Task: estimate the r2SCAN+rVV10//rev-vdW-DF2 result for SiH2Cl2* dissociating to SiH2Cl* + Cl* on Co/Si-terminated CoSi(100) at 3.2 Me-amd/nm² (1.56 nm² cell, Me-amd: N,N'-dimethylacetamidinate) (remark: the same calculation in rev-vdW-DF2 missed its lab check on clean surfaces' barriers; the layer rearranges into a lower form than its reference; the layer has a lower arrangement that the search missed; the slab's lower magnetic state isn't used).
Answer: reverse Ea relative to isolated adsorbed products 1.27 eV

Task: estimate the RPBE//rev-vdW-DF2 result for HCOOH* → CHOH* + O* on Mo(321) precovered with 5.4 I/nm² (1.11 nm² surface supercell) (remark: the layer rearranges into a higher form than its reference, and a lower one may exist).
Answer: reverse Ea relative to isolated adsorbed products 1.07 eV and change in transition-state energy from the clean surface, with both energies relative to the gas 1.19 eV

Q: What does r2SCAN+rVV10//rev-vdW-DF2 give for the reaction O2* → 2 O* on Ru(10-15) precovered with 1.2 dmbd per nm² (1.69 nm² cell, dmbd: 2,3-dimethylbutadiene) (remark: the same calculation in rev-vdW-DF2 missed its lab check on clean surfaces' barriers)?
A: The reverse Ea relative to isolated adsorbed products is 3.99 eV.